Calculated properties

InGaZnO4 [P2/m], Sb on Ga's site, Ga and Zn ordered in rows, charge +1, spin 1/2, about Cs symmetry, nucleus: In with 6 O at 2.15 to 2.27 Å, 3.78 Å from the atom with the most spin by r²SCAN on HSE06 geometries (remark: this charge is never the stable one; the isotropic part lacks core polarization) => ¹¹⁵In isotropic hyperfine constant 83.9 MHz, axial hyperfine parameter b for indium-115 (with A∥ = a + 2b) 2.28 MHz
bixbyite In2O3 [Ia-3], Ge on In's site next to N on O's site, charge +3, spin 1/2, on the In site with 6 O at a mean 2.19 Å, about C1 symmetry, nucleus: In with 6 O at 2.11 to 2.33 Å, 3.19 Å from the atom with the most spin by PBEsol on HSE06 geometries (remark: the isotropic part lacks core polarization) => ¹¹⁵In isotropic hyperfine constant 49.0 MHz, axial hyperfine parameter b for indium-115 (with A∥ = a + 2b) 6.79 MHz